Tl2SrPuS4 (P2/m)
functional: r²SCAN+rVV10
absolute local spin moment on Pu including SOC: 3.86 μ_B